Relaxed structures from a DFT study of interstitial H at the coincidence interface of IrAl(110) with O-terminated α-quartz SiO2(0001)

They can include metastable forms and reference structures, such as a clean host or a free molecule. Learned potentials proposed many of the starting structures, and made any amorphous part.

A slab (Al63HIr63O72Si30), relaxed in r2SCAN with the first 38 atoms held:
229
Lattice="0 8.4671 0 -14.9678 0 0 0 0 37.18" pbc="T T F"
Si -12.215 1.579 15.008
Si -9.733 5.807 15.061
Si -14.733 5.739 15.227
Si -7.29 1.727 15.259
Si -2.18 1.705 15.303
Si -4.706 5.992 15.285
O -13.592 0.952 15.493
O -0.994 4.904 15.822
O -10.976 5.304 15.922
O -5.91 1.82 16.134
O -8.476 5.984 16.102
O -3.346 6.146 16.165
O -8.473 1.477 16.342
O -11.264 1.665 16.34
O -3.3 1.253 16.43
O -0.937 1.65 16.403
O -5.817 5.534 16.43
O -13.713 5.913 16.502
Al -14.182 0.908 17.114
Al -2.096 5.154 17.146
Al -4.886 0.878 17.309
Al -7.585 5.045 17.321
Al -10.785 0.637 17.728
Al -10.874 5.057 17.655
Al -1.925 0.715 17.847
Al -7.863 0.76 17.882
Al -13.788 4.834 17.921
Ir -12.205 2.905 18.034
Al -4.857 4.988 17.969
Ir -9.213 7.127 18.039
Ir -6.293 2.949 18.109
Ir -0.476 2.998 18.096
Ir -9.199 3.079 18.081
Ir -3.297 3.081 18.127
Ir -3.395 7.19 18.108
Ir -12.468 7.272 18.088
Ir -6.241 7.305 18.103
Ir -0.278 7.27 18.103
O -8.784 2.973 6.513
O -11.353 7.251 6.541
O -6.068 7.253 6.508
O -13.94 2.916 6.644
O -3.561 3.073 6.629
O -1.342 7.321 6.62
O -4.603 2.25 7.549
O -7.073 6.503 7.527
O -12.173 6.41 7.649
O -2.258 6.452 7.624
O -9.66 2.239 7.653
O -14.809 2.133 7.755
Si -8.688 3.485 8.044
Si -11.265 7.683 8.097
Si -6.128 7.717 8.055
Si -13.859 3.382 8.191
Si -3.713 3.448 8.194
Si -1.346 7.67 8.199
O -6.767 0.636 8.505
O -9.306 4.871 8.517
O -11.974 0.527 8.655
O -14.519 4.741 8.697
O -4.416 4.789 8.688
O -2.049 0.508 8.782
O -7.416 3.15 8.98
O -9.954 7.381 8.992
O -12.582 3.054 9.118
O -4.961 7.347 9.106
O -0.109 7.289 9.16
O -2.581 3.051 9.275
Si -6.921 1.76 9.644
Si -9.426 6.001 9.657
Si -12.031 1.68 9.778
Si -14.522 5.913 9.804
Si -4.469 5.964 9.784
Si -2.072 1.651 9.913
O -10.563 1.951 10.393
O -5.516 2.028 10.406
O -13.037 6.185 10.37
O -3.012 6.206 10.444
O -7.994 6.26 10.369
O -0.61 1.882 10.552
O -8.012 1.25 10.717
O -10.498 5.494 10.756
O -13.053 1.206 10.945
O -0.546 5.467 11.015
O -5.508 5.553 10.955
O -3.106 1.2 11.082
Si -9.444 1.413 11.432
Si -11.936 5.698 11.454
Si -7.003 5.726 11.535
Si -4.59 1.52 11.633
Si -2.014 5.739 11.63
Si -14.475 1.467 11.663
O -9.861 8.438 12.018
O -12.392 4.292 12.09
O -7.5 4.296 12.091
O -5.234 0.206 12.309
O -2.579 4.404 12.344
O -14.941 0.129 12.438
O -9.313 2.476 12.64
O -11.837 6.822 12.608
O -14.357 2.674 12.728
O -1.957 6.905 12.743
O -4.505 2.664 12.773
O -6.984 6.781 12.767
Si -10.816 7.914 13.217
Si -8.435 3.672 13.255
Si -13.299 3.753 13.312
Si -6.14 7.971 13.447
Si -3.546 3.759 13.46
Si -0.986 7.942 13.508
O -11.605 0.706 13.804
O -9.402 4.804 13.839
O -14.095 4.984 13.962
O -7.147 0.54 14.161
O -1.944 0.605 14.17
O -4.499 4.859 14.161
O -12.371 3.077 14.431
O -9.95 7.267 14.401
O -7.51 3.117 14.464
O -2.626 3.065 14.603
O -5.147 7.373 14.591
O -0.203 7.2 14.695
Ir -9.326 0.694 20.048
Al -13.788 2.794 19.975
Al -10.787 2.821 20.023
Al -10.815 7.045 19.961
Al -1.823 7.046 20.031
Ir -12.289 0.702 20.075
Ir -6.334 0.718 20.109
Ir -3.338 0.708 20.082
Ir -0.35 0.742 20.092
Al -7.812 2.833 20.063
Al -4.824 2.809 20.082
Al -1.85 2.843 20.113
Ir -12.31 4.931 20.051
Ir -9.328 4.948 20.079
Ir -6.335 4.946 20.096
Ir -0.327 4.937 20.08
Ir -3.324 4.965 20.133
Al -7.812 7.039 20.058
Al -13.823 7.069 20.1
Al -4.83 7.071 20.113
Al -13.792 0.718 22.128
Al -10.827 0.708 22.127
Al -7.828 0.706 22.14
Al -1.84 0.712 22.133
Al -13.816 4.94 22.127
Al -10.803 4.944 22.128
Al -4.834 0.709 22.157
Ir -12.31 2.83 22.168
Ir -9.317 2.808 22.181
Ir -6.334 2.826 22.21
Ir -3.34 2.828 22.202
Ir -0.327 2.821 22.199
Al -7.837 4.947 22.153
Al -4.837 4.948 22.158
Al -1.822 4.949 22.166
Ir -12.303 7.043 22.174
Ir -9.33 7.063 22.182
Ir -6.335 7.051 22.207
Ir -3.325 7.054 22.212
Ir -0.342 7.067 22.192
Ir -12.306 0.706 24.264
Ir -9.324 0.703 24.273
Ir -6.341 0.691 24.283
Ir -3.336 0.69 24.252
Ir -0.324 0.698 24.264
Al -13.803 2.826 24.3
Al -10.816 2.823 24.273
Al -7.818 2.825 24.312
Al -4.837 2.821 24.298
Al -1.837 2.817 24.288
Ir -12.312 4.935 24.258
Ir -9.317 4.932 24.276
Ir -6.328 4.945 24.303
Ir -3.332 4.93 24.288
Ir -0.337 4.942 24.285
Al -4.823 7.047 24.309
Al -13.799 7.056 24.28
Al -10.826 7.058 24.296
Al -7.839 7.053 24.299
Al -1.826 7.052 24.324
Al -1.821 0.688 26.342
Ir -3.347 2.745 26.348
Al -13.794 0.725 26.396
Al -10.821 0.708 26.416
Al -7.832 0.711 26.429
Al -4.852 0.687 26.382
Ir -12.28 2.832 26.359
Ir -9.326 2.815 26.377
Ir -6.325 2.821 26.38
Ir -0.349 2.822 26.356
Al -13.796 4.938 26.397
Al -10.814 4.948 26.374
Al -7.827 4.933 26.449
Al -4.79 4.919 26.448
Al -1.887 4.929 26.424
Ir -6.343 7.049 26.392
Ir -12.322 7.068 26.383
Ir -9.333 7.056 26.377
Ir -3.331 7.061 26.375
Ir -0.289 7.069 26.405
Ir -3.302 0.609 28.411
Ir -0.39 0.813 28.445
Ir -12.285 4.892 28.423
Ir -0.34 4.89 28.411
Ir -9.355 0.73 28.506
Ir -6.257 0.742 28.463
Ir -12.356 0.821 28.45
Al -7.815 2.778 28.543
Al -13.812 2.859 28.531
Ir -9.35 4.982 28.492
Ir -6.328 4.976 28.509
Ir -3.339 5.207 28.544
Al -7.841 7.164 28.55
Al -10.927 7.097 28.627
Al -1.646 7.077 28.612
Al -10.79 2.837 28.673
Ir -2.019 2.939 28.732
Al -4.93 7.101 28.652
Ir -4.671 2.924 28.777
Ir -13.798 7.076 28.87
H -9.393 0.35 30.069
Al -13.78 5.21 30.34
Al -13.866 0.438 30.401
Al -4.745 1.149 30.423
Al -7.865 4.986 30.361
Al -1.868 1.269 30.496
Al -3.313 3.652 30.677

A slab (Al63Ir63O72Si30), relaxed in r2SCAN with the first 38 atoms held:
228
Lattice="0 8.4671 0 -14.9678 0 0 0 0 37.18" pbc="T T F"
Si -12.215 1.579 15.008
Si -9.733 5.807 15.061
Si -14.733 5.739 15.227
Si -7.29 1.727 15.259
Si -2.18 1.705 15.303
Si -4.706 5.992 15.285
O -13.592 0.952 15.493
O -0.994 4.904 15.822
O -10.976 5.304 15.922
O -5.91 1.82 16.134
O -8.476 5.984 16.102
O -3.346 6.146 16.165
O -8.473 1.477 16.342
O -11.264 1.665 16.34
O -3.3 1.253 16.43
O -0.937 1.65 16.403
O -5.817 5.534 16.43
O -13.713 5.913 16.502
Al -14.182 0.908 17.114
Al -2.096 5.154 17.146
Al -4.886 0.878 17.309
Al -7.585 5.045 17.321
Al -10.785 0.637 17.728
Al -10.874 5.057 17.655
Al -1.925 0.715 17.847
Al -7.863 0.76 17.882
Al -13.788 4.834 17.921
Ir -12.205 2.905 18.034
Al -4.857 4.988 17.969
Ir -9.213 7.127 18.039
Ir -6.293 2.949 18.109
Ir -0.476 2.998 18.096
Ir -9.199 3.079 18.081
Ir -3.297 3.081 18.127
Ir -3.395 7.19 18.108
Ir -12.468 7.272 18.088
Ir -6.241 7.305 18.103
Ir -0.278 7.27 18.103
O -8.785 2.972 6.512
O -11.353 7.25 6.54
O -6.068 7.252 6.506
O -13.941 2.916 6.644
O -3.561 3.074 6.627
O -1.345 7.324 6.619
O -4.601 2.25 7.548
O -7.074 6.504 7.526
O -12.174 6.411 7.648
O -2.258 6.452 7.623
O -9.66 2.238 7.654
O -14.811 2.133 7.753
Si -8.688 3.485 8.043
Si -11.265 7.683 8.095
Si -6.127 7.718 8.053
Si -13.861 3.381 8.191
Si -3.711 3.448 8.193
Si -1.346 7.67 8.199
O -6.766 0.637 8.502
O -9.306 4.87 8.516
O -11.973 0.528 8.652
O -14.521 4.74 8.697
O -4.415 4.789 8.687
O -2.05 0.507 8.785
O -7.415 3.151 8.979
O -9.954 7.38 8.991
O -12.585 3.052 9.119
O -4.96 7.347 9.105
O -0.108 7.288 9.157
O -2.579 3.052 9.273
Si -6.921 1.76 9.642
Si -9.426 6.001 9.656
Si -12.032 1.679 9.777
Si -14.523 5.912 9.803
Si -4.468 5.965 9.784
Si -2.071 1.653 9.913
O -10.564 1.951 10.393
O -5.516 2.027 10.405
O -13.037 6.183 10.368
O -3.012 6.207 10.443
O -7.994 6.26 10.368
O -0.609 1.883 10.55
O -8.013 1.249 10.713
O -10.497 5.494 10.755
O -13.053 1.202 10.944
O -0.546 5.469 11.015
O -5.508 5.553 10.954
O -3.105 1.204 11.084
Si -9.444 1.414 11.431
Si -11.936 5.698 11.454
Si -7.003 5.727 11.534
Si -4.59 1.521 11.633
Si -2.014 5.739 11.63
Si -14.475 1.466 11.662
O -9.861 8.439 12.018
O -12.392 4.292 12.091
O -7.498 4.297 12.092
O -5.232 0.207 12.311
O -2.579 4.404 12.343
O -14.943 0.129 12.436
O -9.312 2.477 12.638
O -11.837 6.823 12.606
O -14.355 2.673 12.727
O -1.958 6.904 12.744
O -4.507 2.666 12.773
O -6.984 6.783 12.764
Si -10.816 7.914 13.216
Si -8.434 3.673 13.255
Si -13.298 3.752 13.312
Si -6.14 7.972 13.447
Si -3.546 3.759 13.459
Si -0.987 7.942 13.508
O -11.605 0.705 13.804
O -9.402 4.803 13.839
O -14.095 4.983 13.963
O -7.147 0.54 14.161
O -1.944 0.604 14.17
O -4.499 4.86 14.161
O -12.371 3.078 14.431
O -9.95 7.266 14.4
O -7.51 3.116 14.464
O -2.626 3.065 14.602
O -5.148 7.372 14.591
O -0.203 7.2 14.694
Ir -9.326 0.692 20.047
Al -13.788 2.791 19.975
Al -10.788 2.818 20.022
Al -10.815 7.042 19.96
Al -1.823 7.043 20.032
Ir -12.289 0.699 20.076
Ir -6.333 0.716 20.11
Ir -3.337 0.706 20.083
Ir -0.349 0.74 20.092
Al -7.812 2.83 20.062
Al -4.822 2.806 20.082
Al -1.85 2.84 20.113
Ir -12.31 4.929 20.051
Ir -9.328 4.945 20.078
Ir -6.334 4.944 20.095
Ir -0.327 4.934 20.081
Ir -3.323 4.963 20.134
Al -7.812 7.036 20.057
Al -13.824 7.066 20.1
Al -4.829 7.068 20.112
Al -13.793 0.715 22.129
Al -10.827 0.705 22.127
Al -7.827 0.704 22.141
Al -1.84 0.71 22.134
Al -13.816 4.938 22.127
Al -10.803 4.942 22.126
Al -4.834 0.708 22.159
Ir -12.311 2.828 22.166
Ir -9.317 2.806 22.177
Ir -6.334 2.824 22.209
Ir -3.34 2.826 22.203
Ir -0.327 2.818 22.199
Al -7.836 4.946 22.151
Al -4.836 4.946 22.158
Al -1.822 4.947 22.167
Ir -12.303 7.041 22.175
Ir -9.33 7.064 22.179
Ir -6.334 7.05 22.207
Ir -3.325 7.052 22.213
Ir -0.342 7.065 22.192
Ir -12.305 0.705 24.265
Ir -9.323 0.705 24.278
Ir -6.341 0.691 24.284
Ir -3.337 0.688 24.253
Ir -0.322 0.697 24.266
Al -13.803 2.823 24.301
Al -10.816 2.822 24.27
Al -7.817 2.825 24.309
Al -4.837 2.819 24.299
Al -1.836 2.815 24.289
Ir -12.312 4.932 24.258
Ir -9.318 4.932 24.261
Ir -6.328 4.944 24.301
Ir -3.332 4.928 24.288
Ir -0.336 4.94 24.286
Al -4.823 7.047 24.31
Al -1.826 7.05 24.325
Al -13.797 7.054 24.282
Al -10.826 7.055 24.294
Al -7.839 7.052 24.297
Al -1.821 0.686 26.341
Ir -3.347 2.742 26.348
Al -13.785 0.721 26.404
Al -10.801 0.705 26.406
Al -7.851 0.711 26.425
Al -4.859 0.687 26.39
Ir -12.276 2.829 26.358
Ir -6.329 2.821 26.379
Ir -0.347 2.82 26.357
Ir -9.326 2.853 26.367
Al -13.795 4.936 26.396
Al -7.825 4.936 26.449
Al -4.79 4.918 26.445
Al -1.886 4.927 26.426
Al -10.815 4.951 26.374
Ir -9.331 7.032 26.369
Ir -6.346 7.049 26.391
Ir -12.318 7.066 26.386
Ir -3.332 7.061 26.375
Ir -0.288 7.068 26.404
Ir -3.303 0.608 28.41
Ir -9.359 0.72 28.428
Ir -0.39 0.813 28.442
Ir -12.284 4.889 28.422
Ir -0.335 4.89 28.412
Ir -6.281 0.739 28.47
Ir -12.319 0.813 28.456
Al -7.818 2.774 28.545
Al -13.803 2.85 28.527
Ir -9.348 4.973 28.502
Ir -6.326 4.974 28.506
Ir -3.341 5.206 28.541
Al -10.926 7.092 28.649
Al -4.934 7.102 28.644
Al -1.647 7.075 28.61
Al -7.843 7.164 28.567
Al -10.79 2.836 28.686
Ir -2.02 2.939 28.733
Ir -4.673 2.924 28.771
Ir -13.795 7.078 28.865
Al -13.775 5.215 30.34
Al -13.865 0.443 30.398
Al -4.749 1.151 30.418
Al -7.853 4.977 30.366
Al -1.863 1.269 30.494
Al -3.321 3.649 30.674

A slab (Al63HIr63O72Si30), relaxed in r2SCAN with the first 38 atoms held:
229
Lattice="0 8.4671 0 -14.9678 0 0 0 0 37.18" pbc="T T F"
Si -12.215 1.579 15.008
Si -9.733 5.807 15.061
Si -14.733 5.739 15.227
Si -7.29 1.727 15.259
Si -2.18 1.705 15.303
Si -4.706 5.992 15.285
O -13.592 0.952 15.493
O -0.994 4.904 15.822
O -10.976 5.304 15.922
O -5.91 1.82 16.134
O -8.476 5.984 16.102
O -3.346 6.146 16.165
O -8.473 1.477 16.342
O -11.264 1.665 16.34
O -3.3 1.253 16.43
O -0.937 1.65 16.403
O -5.817 5.534 16.43
O -13.713 5.913 16.502
Al -14.182 0.908 17.114
Al -2.096 5.154 17.146
Al -4.886 0.878 17.309
Al -7.585 5.045 17.321
Al -10.785 0.637 17.728
Al -10.874 5.057 17.655
Al -1.925 0.715 17.847
Al -7.863 0.76 17.882
Al -13.788 4.834 17.921
Ir -12.205 2.905 18.034
Al -4.857 4.988 17.969
Ir -9.213 7.127 18.039
Ir -6.293 2.949 18.109
Ir -0.476 2.998 18.096
Ir -9.199 3.079 18.081
Ir -3.297 3.081 18.127
Ir -3.395 7.19 18.108
Ir -12.468 7.272 18.088
Ir -6.241 7.305 18.103
Ir -0.278 7.27 18.103
O -8.784 2.973 6.512
O -11.352 7.25 6.54
O -6.068 7.252 6.508
O -13.94 2.916 6.644
O -3.561 3.073 6.628
O -1.343 7.323 6.62
O -4.602 2.25 7.548
O -7.073 6.504 7.527
O -12.173 6.41 7.649
O -2.258 6.452 7.624
O -9.66 2.238 7.653
O -14.809 2.133 7.755
Si -8.688 3.485 8.043
Si -11.264 7.683 8.096
Si -6.127 7.717 8.054
Si -13.86 3.382 8.191
Si -3.712 3.448 8.193
Si -1.346 7.67 8.199
O -6.767 0.636 8.503
O -9.306 4.87 8.517
O -11.973 0.528 8.653
O -14.52 4.741 8.697
O -4.416 4.789 8.687
O -2.05 0.507 8.784
O -7.415 3.151 8.979
O -9.953 7.381 8.991
O -12.583 3.053 9.118
O -4.961 7.347 9.105
O -0.108 7.289 9.159
O -2.58 3.051 9.274
Si -6.921 1.76 9.643
Si -9.426 6.001 9.656
Si -12.031 1.679 9.777
Si -14.522 5.913 9.803
Si -4.468 5.964 9.784
Si -2.072 1.652 9.912
O -10.563 1.951 10.393
O -5.516 2.028 10.405
O -13.037 6.184 10.369
O -3.012 6.206 10.443
O -7.994 6.26 10.368
O -0.61 1.882 10.551
O -8.013 1.249 10.715
O -10.498 5.494 10.755
O -13.053 1.204 10.944
O -0.546 5.468 11.014
O -5.508 5.553 10.954
O -3.106 1.202 11.082
Si -9.444 1.413 11.432
Si -11.936 5.699 11.454
Si -7.003 5.727 11.534
Si -4.59 1.52 11.633
Si -2.014 5.739 11.629
Si -14.475 1.466 11.662
O -9.861 8.438 12.018
O -12.391 4.292 12.091
O -7.499 4.297 12.092
O -5.233 0.206 12.31
O -2.579 4.404 12.344
O -14.942 0.13 12.437
O -9.312 2.476 12.639
O -11.837 6.822 12.607
O -14.355 2.674 12.727
O -1.957 6.905 12.743
O -4.505 2.665 12.773
O -6.984 6.782 12.765
Si -10.816 7.914 13.217
Si -8.435 3.673 13.255
Si -13.299 3.753 13.312
Si -6.14 7.971 13.447
Si -3.546 3.759 13.459
Si -0.986 7.942 13.508
O -11.605 0.706 13.804
O -9.402 4.804 13.839
O -14.095 4.983 13.962
O -7.147 0.54 14.161
O -1.944 0.604 14.17
O -4.498 4.86 14.161
O -12.371 3.077 14.431
O -9.95 7.266 14.4
O -7.51 3.116 14.464
O -2.626 3.065 14.602
O -5.147 7.372 14.591
O -0.203 7.2 14.695
Ir -9.325 0.694 20.048
Al -13.789 2.793 19.976
Al -10.787 2.82 20.023
Ir -12.311 4.931 20.048
Al -10.815 7.044 19.959
Al -1.824 7.047 20.03
Ir -12.289 0.702 20.075
Ir -6.333 0.718 20.111
Ir -3.339 0.708 20.084
Ir -0.352 0.743 20.088
Al -7.811 2.832 20.065
Al -4.823 2.808 20.084
Al -1.852 2.842 20.115
Ir -9.328 4.946 20.079
Ir -6.335 4.945 20.095
Ir -0.33 4.936 20.076
Ir -3.325 4.965 20.135
Al -7.813 7.039 20.059
Al -13.823 7.069 20.099
Al -4.831 7.071 20.113
Al -13.795 0.716 22.126
Al -10.827 0.706 22.128
Al -7.83 0.706 22.143
Al -1.843 0.714 22.134
Al -13.815 4.937 22.12
Al -10.807 4.941 22.124
Al -4.831 0.711 22.164
Ir -12.31 2.827 22.166
Ir -9.319 2.806 22.181
Ir -6.33 2.826 22.212
Ir -3.342 2.826 22.213
Ir -0.331 2.818 22.194
Al -7.838 4.945 22.151
Al -4.837 4.946 22.158
Al -1.824 4.946 22.164
Ir -12.302 7.04 22.17
Ir -9.333 7.062 22.18
Ir -6.334 7.051 22.206
Ir -3.327 7.056 22.216
Ir -0.345 7.067 22.181
Ir -12.306 0.698 24.26
Ir -9.328 0.701 24.28
Ir -6.333 0.696 24.276
Ir -3.334 0.693 24.277
Ir -0.331 0.697 24.255
Al -13.808 2.819 24.29
Al -10.822 2.816 24.28
Al -7.813 2.82 24.305
Al -4.827 2.822 24.332
Al -1.841 2.814 24.308
Ir -12.308 4.929 24.259
Ir -9.326 4.929 24.265
Ir -6.33 4.942 24.294
Ir -3.335 4.93 24.294
Ir -0.335 4.935 24.263
Al -4.826 7.05 24.316
Al -13.803 7.05 24.261
Al -10.825 7.055 24.302
Al -7.844 7.057 24.29
Al -1.827 7.051 24.316
Al -13.807 0.712 26.383
Al -10.818 0.697 26.44
Al -7.822 0.709 26.409
Al -4.869 0.709 26.383
Al -1.785 0.689 26.37
Ir -12.296 2.804 26.36
Ir -9.318 2.815 26.368
Ir -6.339 2.838 26.394
Ir -3.325 2.776 26.414
Ir -0.336 2.808 26.36
Al -13.81 4.922 26.378
Al -10.82 4.945 26.401
Al -7.849 4.942 26.406
Al -4.807 4.927 26.437
Al -1.846 4.934 26.389
Ir -0.292 7.05 26.365
Ir -12.342 7.067 26.369
Ir -9.33 7.051 26.383
Ir -6.357 7.062 26.374
Ir -3.326 7.062 26.385
Ir -3.314 0.627 28.385
Ir -12.363 4.87 28.401
Ir -0.33 4.894 28.4
Ir -6.337 4.983 28.437
Ir -9.305 0.728 28.503
Ir -6.301 0.726 28.476
Ir -12.322 0.791 28.489
Ir -0.343 0.781 28.455
Al -10.791 2.906 28.541
Ir -9.323 4.982 28.494
Ir -3.327 5.134 28.501
Al -13.85 2.815 28.617
Al -7.789 2.855 28.615
Al -10.93 6.994 28.557
Al -4.901 7.1 28.563
Al -1.649 7.066 28.609
Al -7.831 7.081 28.664
Ir -1.961 2.913 28.821
Ir -13.819 7.113 28.828
Ir -4.675 2.867 28.897
H -9.317 4.594 30.057
Al -10.823 0.733 30.355
Al -4.766 0.96 30.427
Al -1.808 1.041 30.424
Al -5.042 4.856 30.439
Al -13.806 5.324 30.361
Al -3.125 3.268 30.919

A slab (Al63Ir63O72Si30), relaxed in r2SCAN with the first 38 atoms held:
228
Lattice="0 8.4671 0 -14.9678 0 0 0 0 37.18" pbc="T T F"
Si -12.215 1.579 15.008
Si -9.733 5.807 15.061
Si -14.733 5.739 15.227
Si -7.29 1.727 15.259
Si -2.18 1.705 15.303
Si -4.706 5.992 15.285
O -13.592 0.952 15.493
O -0.994 4.904 15.822
O -10.976 5.304 15.922
O -5.91 1.82 16.134
O -8.476 5.984 16.102
O -3.346 6.146 16.165
O -8.473 1.477 16.342
O -11.264 1.665 16.34
O -3.3 1.253 16.43
O -0.937 1.65 16.403
O -5.817 5.534 16.43
O -13.713 5.913 16.502
Al -14.182 0.908 17.114
Al -2.096 5.154 17.146
Al -4.886 0.878 17.309
Al -7.585 5.045 17.321
Al -10.785 0.637 17.728
Al -10.874 5.057 17.655
Al -1.925 0.715 17.847
Al -7.863 0.76 17.882
Al -13.788 4.834 17.921
Ir -12.205 2.905 18.034
Al -4.857 4.988 17.969
Ir -9.213 7.127 18.039
Ir -6.293 2.949 18.109
Ir -0.476 2.998 18.096
Ir -9.199 3.079 18.081
Ir -3.297 3.081 18.127
Ir -3.395 7.19 18.108
Ir -12.468 7.272 18.088
Ir -6.241 7.305 18.103
Ir -0.278 7.27 18.103
O -8.784 2.973 6.512
O -11.352 7.25 6.54
O -6.068 7.252 6.506
O -13.939 2.917 6.643
O -3.562 3.074 6.627
O -1.346 7.322 6.619
O -4.602 2.25 7.548
O -7.073 6.504 7.526
O -12.173 6.411 7.648
O -2.26 6.451 7.625
O -9.66 2.238 7.653
O -14.809 2.133 7.753
Si -8.688 3.485 8.043
Si -11.264 7.683 8.095
Si -6.127 7.718 8.053
Si -13.86 3.382 8.191
Si -3.712 3.448 8.192
Si -1.347 7.67 8.198
O -6.766 0.637 8.502
O -9.306 4.87 8.516
O -11.972 0.528 8.652
O -14.52 4.74 8.697
O -4.416 4.789 8.688
O -2.05 0.507 8.784
O -7.415 3.151 8.979
O -9.953 7.38 8.991
O -12.584 3.053 9.118
O -4.96 7.347 9.104
O -0.108 7.288 9.157
O -2.579 3.051 9.272
Si -6.921 1.759 9.642
Si -9.426 6.001 9.656
Si -12.031 1.679 9.777
Si -14.522 5.912 9.802
Si -4.468 5.965 9.783
Si -2.071 1.653 9.912
O -10.563 1.951 10.393
O -5.516 2.027 10.405
O -13.037 6.184 10.368
O -3.011 6.207 10.443
O -7.993 6.26 10.367
O -0.609 1.883 10.55
O -8.013 1.248 10.713
O -10.497 5.495 10.755
O -13.053 1.202 10.944
O -0.546 5.469 11.015
O -5.507 5.554 10.954
O -3.106 1.203 11.082
Si -9.444 1.413 11.431
Si -11.936 5.699 11.454
Si -7.002 5.728 11.534
Si -4.59 1.521 11.633
Si -2.014 5.74 11.629
Si -14.475 1.466 11.661
O -9.861 8.439 12.018
O -12.391 4.293 12.091
O -7.498 4.297 12.092
O -5.231 0.207 12.311
O -2.579 4.404 12.343
O -14.943 0.129 12.436
O -9.311 2.477 12.638
O -11.838 6.823 12.606
O -14.355 2.673 12.726
O -1.958 6.904 12.744
O -4.506 2.666 12.772
O -6.984 6.783 12.764
Si -10.816 7.914 13.216
Si -8.434 3.673 13.255
Si -13.298 3.753 13.312
Si -6.139 7.972 13.447
Si -3.546 3.759 13.459
Si -0.987 7.942 13.508
O -11.605 0.706 13.804
O -9.402 4.803 13.839
O -14.096 4.983 13.962
O -7.147 0.54 14.161
O -1.944 0.604 14.171
O -4.498 4.86 14.161
O -12.371 3.077 14.431
O -9.95 7.266 14.4
O -7.51 3.117 14.464
O -2.626 3.065 14.601
O -5.148 7.372 14.591
O -0.203 7.2 14.694
Ir -9.325 0.699 20.046
Al -13.79 2.798 19.977
Al -10.787 2.825 20.023
Ir -12.311 4.935 20.047
Al -10.815 7.049 19.958
Al -1.824 7.052 20.031
Ir -12.289 0.707 20.073
Ir -6.331 0.723 20.11
Ir -3.339 0.713 20.084
Ir -0.352 0.747 20.088
Al -7.81 2.837 20.065
Al -4.822 2.813 20.085
Al -1.852 2.847 20.116
Ir -6.333 4.949 20.095
Ir -0.329 4.941 20.076
Ir -9.327 4.951 20.078
Ir -3.324 4.969 20.135
Al -7.811 7.043 20.057
Al -13.824 7.074 20.099
Al -4.83 7.075 20.112
Al -13.795 0.724 22.126
Al -10.827 0.714 22.125
Al -7.828 0.714 22.14
Al -1.842 0.721 22.135
Al -13.815 4.945 22.122
Al -10.807 4.95 22.122
Al -4.829 0.719 22.164
Ir -12.31 2.836 22.166
Ir -9.319 2.816 22.179
Ir -6.328 2.833 22.212
Ir -3.341 2.833 22.214
Ir -0.33 2.826 22.195
Al -7.836 4.953 22.15
Al -4.835 4.953 22.159
Al -1.823 4.953 22.166
Ir -12.302 7.048 22.169
Ir -9.332 7.07 22.176
Ir -6.333 7.059 22.203
Ir -3.326 7.063 22.216
Ir -0.344 7.074 22.182
Ir -12.306 0.709 24.259
Ir -9.326 0.712 24.268
Ir -6.332 0.704 24.276
Ir -3.333 0.703 24.276
Ir -0.33 0.707 24.255
Al -13.806 2.83 24.292
Al -10.821 2.826 24.279
Al -7.811 2.829 24.304
Al -4.827 2.831 24.334
Al -1.84 2.825 24.309
Ir -12.306 4.941 24.26
Ir -9.326 4.941 24.27
Ir -3.335 4.94 24.296
Ir -0.333 4.944 24.267
Ir -6.328 4.953 24.293
Al -13.802 7.061 24.261
Al -10.825 7.067 24.298
Al -7.842 7.067 24.286
Al -4.823 7.059 24.316
Al -1.826 7.06 24.317
Al -13.806 0.725 26.379
Al -10.82 0.714 26.44
Al -7.819 0.725 26.411
Al -4.868 0.72 26.381
Al -1.783 0.699 26.37
Ir -12.291 2.817 26.361
Ir -9.317 2.804 26.365
Ir -6.343 2.848 26.395
Ir -3.324 2.787 26.414
Ir -0.335 2.82 26.361
Al -13.801 4.934 26.387
Al -4.814 4.936 26.448
Al -1.846 4.945 26.393
Al -10.801 4.958 26.394
Al -7.863 4.954 26.388
Ir -12.339 7.079 26.368
Ir -9.33 7.101 26.374
Ir -6.358 7.072 26.372
Ir -3.326 7.072 26.385
Ir -0.29 7.059 26.367
Ir -3.314 0.638 28.382
Ir -12.329 4.882 28.407
Ir -0.326 4.903 28.404
Ir -9.307 4.972 28.409
Ir -6.374 4.99 28.442
Ir -9.304 0.721 28.515
Ir -6.299 0.735 28.474
Ir -12.323 0.803 28.485
Ir -0.338 0.789 28.454
Ir -3.329 5.148 28.504
Al -10.922 7.001 28.545
Al -13.843 2.829 28.611
Al -10.782 2.908 28.561
Al -7.788 2.856 28.643
Al -4.905 7.105 28.558
Al -1.647 7.077 28.609
Al -7.818 7.091 28.664
Ir -1.96 2.924 28.822
Ir -13.809 7.122 28.821
Ir -4.677 2.878 28.889
Al -10.839 0.717 30.36
Al -4.765 0.974 30.424
Al -1.809 1.056 30.421
Al -5.059 4.867 30.435
Al -13.79 5.33 30.355
Al -3.142 3.283 30.911
